Calculated properties

PBE+D3(BJ) predicts that an atomically thin sheet of rhombohedral ordered InSe$_{0.5}$S$_{0.5}$ (R3m) (number of layers: 4) (remark: doubtful) has an E$_{vac}$ − E$_{CBM}$ of 5.15 eV.
DFT (PBEsol) predicts that the phenacite-type Ge$_3$N$_4$(0001) surface (6.2 Å thick layer) has an E$_{vac}$ − E$_{CBM}$ of 5.13 eV.
HSE06 hybrid DFT predicts that the tetragonal Ba$_2$TiO$_4$(0 0 1) surface (I4/mmm) (6.7 Å thick layer) has an E$_{vac}$ − E$_{CBM}$ of 1.01 eV.
DFT (PBE) predicts that a neutral Se vacancy in a sheet of GeSb2SeTe3 (28-atom cell) (remark: doubtful) has an E$_{vac}$ − E$_{CBM}$ of 4.02 eV.
DFT (PBE) gives the cubic ordered Si$_{0.5}$Sn$_{0.5}$(1 1 0) surface (F-43m) (slab thickness 8.5 Å, H-passivated) an E$_{vac}$ − E$_{CBM}$ of 3.34 eV.
HSE06 hybrid DFT predicts that the monoclinic ordered Hf$_{0.5}$Ti$_{0.5}$Se$_2$(0 1 0) surface (P2$_1$/m) (7.7 Å thick layer) has an E$_{vac}$ − E$_{CBM}$ of 4.91 eV.
PBE+D3 predicts that an atomically thin sheet of rhombohedral BiSbTe$_3$ (R3m) (number of layers: 3) (remark: doubtful) has an E$_{vac}$ − E$_{CBM}$ of 4.35 eV.
PBE0@PBE predicts that the trigonal ordered Sn$_{0.5}$Si$_{0.5}$C(11-20) surface (P3m1) (6.7 Å thick layer) has an E$_{vac}$ − E$_{CBM}$ of 3.72 eV.
DFT (PBE) predicts that the trigonal LaYO$_3$(11-20) surface (P-3m1) (3.8 Å thick layer) has an E$_{vac}$ − E$_{CBM}$ of 1.48 eV.
As measured, HfO2 (phase not stated) has an electron affinity of 2.5 eV. HSE06@PBE gives the baddeleyite-type HfO$_2$(0 1 0) surface (5.2 Å thick layer) an E$_{vac}$ − E$_{CBM}$ of 1.64 eV.
DFT (PBE) gives the trigonal ordered Hg$_{0.5}$Zn$_{0.5}$S(11-20) surface (P3m1) (7.9 Å thick layer) an E$_{vac}$ − E$_{CBM}$ of 4.32 eV.
RPBE predicts that the orthorhombic ordered In$_{0.2}$Ga$_{0.4}$Al$_{0.4}$As(0 1 0) surface (Imm2) (6.1 Å thick layer) has an E$_{vac}$ − E$_{CBM}$ of 4.67 eV.
r2SCAN+rVV10 predicts that an atomically thin sheet of monoclinic ZnWO$_4$ (C2/c) (number of layers: 3) has an E$_{vac}$ − E$_{CBM}$ of 4.30 eV.
DFT (PBE) predicts that the scheelite-type BaWO$_4$(0 0 1) surface (6.5 Å thick layer) has an E$_{vac}$ − E$_{CBM}$ of 2.26 eV.
r2SCAN+D4 predicts that an atomically thin sheet of In$_3$Se$_2$S (remark: doubtful) has an E$_{vac}$ − E$_{CBM}$ of 4.42 eV.
r2SCAN meta-GGA predicts that a neutral missing selenium atom in a sheet of GaSe (cell size N$_{atoms}$ = 36) has an E$_{vac}$ − E$_{CBM}$ of 4.63 eV.